C1 Ge4 Si3 (#156) by PBE → electronic density of states near the Fermi level (within about 0.4 eV) 0.100 states/eV per atom
Ge2 O6 Sn1 (#5) by PBE → bulk modulus 29 GPa
As1 Na2 P1 Re2 (#99), sulfur on the phosphorus site, doped at 1 in 4, biaxially strained by +3% in the (001) plane by LDA (remark: doubtful: it includes the strain energy of another functional's geometry) → energy of substitution -0.04 eV
C1 Ge6 Si1(11-20) surface (#156), film thickness 5.7 Å by LDA (remark: doubtful: it includes the strain energy of another functional's geometry) → E_surf 0.94 J/m2
B1 AlN, carbon on the nitrogen site, 3.7% C substitution by PBEsol → lattice parameter a 4.054 Å, average distance from the dopant site to its 6 nearest neighbors 2.027 Å, lattice volume change on a per-atom basis 0.636 %
tantalum titanium oxide TaTiO4 (#65), (010) face, film thickness 3.4 Å by PBE → maximum local spin moment 0.581 Bohr magnetons
Sc4GaN5 (R-3m), Al substituting for Ga, 1 in 4 by PBEsol → energy of substitution -2.12 eV
magnesium zinc oxide Mg3ZnO4 (#12), neutral zinc vacancy, calculated in a cell of 32 atoms by PBEsol → average displacement of first-nearest-neighbor atoms away from the defect site 0.120 Å, largest displacement of a host atom 0.125 Å
Al2GeSiO7 (Cm), (010) surface, 3.9 Å film by PBEsol → electron affinity χ 4.53 eV
FeIn2S4 (I41/amd), Cl substituting for S, 1 in 16 by MACE-MPA-0 (machine-learned potential) → energy of substitution -0.66 eV
C1 K2 La2 O12 Si3 (#6) by PBEsol → crystallographic density Dx 3.502 g/cm^3, nearest-neighbor distance averaged over all atoms 1.711 Å, lattice parameter a 7.014 Å, b 6.199 Å, cell length c 7.030 Å, interaxial angle β in the conventional cell 91.50 deg
intermetallic Au3Ag(010) surface (#12), film thickness 7.2 Å by PBEsol → nearest-neighbor distance averaged over all atoms 2.791 Å, film thickness (nucleus to nucleus) 5.644 Å, minimum nearest-neighbour distance 2.773 Å
hexagonal close-packed Ir(10-10) surface, film thickness 7.1 Å by WC (remark: doubtful: it includes the strain energy of another functional's geometry) → E_surf 2.58 J/m2
zinc-blende GaN(110) surface, film thickness 11.1 Å by PBEsol → ionization potential (IP) 5.81 eV; vs measured: GaN (P63mc): ionisation energy 7.5 eV (p-type; sum of electron affinity and band gap)
GeSnO4 (Pmn21), neutral Sn-on-Ge antisite, 24-atom cell by HSE06@PBE → calculated largest spacing between adjacent energy levels near the Fermi level 3.177 eV, calculated energy gap between occupied and unoccupied states 3.177 eV
ruthenium cobalt palladium silicide RuCoPd2Si8 (#166) by PET-OMat-S (machine-learned potential) → bulk modulus 145 GPa